Calculated properties

- hexagonal CaCdPb (P$\bar{6}$2m, hexagonal), geometry optimized at the r²SCAN level: HSE06 product ρλ of resistivity and mean free path (constant mean free path, along a) 57.3 ×10⁻¹⁶ Ω m², product ρλ of resistivity and mean free path (constant mean free path, along c) 75.3 ×10⁻¹⁶ Ω m², product ρλ of resistivity and mean free path (constant mean free path, from the conductivity's mean over directions) 62.3 ×10⁻¹⁶ Ω m²
- tetragonal YNi$_{2}$B$_{2}$C (I4/mmm, tetragonal), geometry optimized at the r²SCAN level: HSE06 product ρλ of resistivity and mean free path (constant mean free path, along a) 9.37 ×10⁻¹⁶ Ω m², product ρλ of resistivity and mean free path (constant mean free path, along c) 13.9 ×10⁻¹⁶ Ω m², product ρλ of resistivity and mean free path (constant mean free path, from the conductivity's mean over directions) 10.5 ×10⁻¹⁶ Ω m²
- cubic SiP$_{2}$, geometry optimized at the r²SCAN level: HSE06 product ρλ of resistivity and mean free path (constant mean free path) 61.6 ×10⁻¹⁶ Ω m²
- L12 PdCu3 (Pm-3m): TASK (remark: not checked against measurements) product ρλ of resistivity and mean free path (constant mean free path) 8.08 ×10⁻¹⁶ Ω m²
- rhombohedral ScIr$_{3}$Si$_{7}$ (R$\bar{3}$c, rhombohedral), geometry optimized at the r²SCAN level: r²SCAN (remark: its Fermi surface is small, so slight doping could change this greatly) product ρλ of resistivity and mean free path (constant mean free path, along a) 259 ×10⁻¹⁶ Ω m², product ρλ of resistivity and mean free path (constant mean free path, along c) 372 ×10⁻¹⁶ Ω m², product ρλ of resistivity and mean free path (constant mean free path, from the conductivity's mean over directions) 288 ×10⁻¹⁶ Ω m²
- A15 Mo3Pt (Pm-3n), r2SCAN structure: PBEsol (remark: the lattice has imaginary phonons at 295 K in one or more functionals) product ρλ of resistivity and mean free path (constant mean free path) 9.17 ×10⁻¹⁶ Ω m²
- hexagonal ScPtIn (P$\bar{6}$2m, hexagonal), geometry optimized at the r²SCAN level: HSE06 product ρλ of resistivity and mean free path (constant mean free path, along a) 21.0 ×10⁻¹⁶ Ω m², product ρλ of resistivity and mean free path (constant mean free path, along c) 9.23 ×10⁻¹⁶ Ω m², product ρλ of resistivity and mean free path (constant mean free path, from the conductivity's mean over directions) 14.7 ×10⁻¹⁶ Ω m²
- orthorhombic Y$_{2}$Ni$_{3}$Si$_{5}$ (Ibam, orthorhombic), relaxed using the r2SCAN functional, c the shortest axis and b the longest: PBEsol product ρλ of resistivity and mean free path (constant mean free path, along a) 35.7 ×10⁻¹⁶ Ω m², product ρλ of resistivity and mean free path (constant mean free path, along b) 22.3 ×10⁻¹⁶ Ω m², product ρλ of resistivity and mean free path (constant mean free path, along c) 20.0 ×10⁻¹⁶ Ω m², product ρλ of resistivity and mean free path (constant mean free path, from the conductivity's mean over directions) 24.4 ×10⁻¹⁶ Ω m²